Task: estimate the HISS result for Al on Zn's site near the interface of amorphous Al2O3 on ZnO(11-20) (2.3 Å into the ZnO from interface 1) (remark: one site in one model; shallow levels aren't counted).
Answer: stable charge across the gap of ZnO 1 e